Calculated properties

Within r2SCAN+rVV10, the reaction OH* + aniline → NHPh* + H2O (surface group's replacement) on hydroxylated monoclinic ZrO2(-111), with 4.5 bridging OH per nm² (1.33 nm² cell) (remark: the product isn't quite the equation's) is found to have a Zr-N bond length of the newly formed bond in the product of 2.17 Å.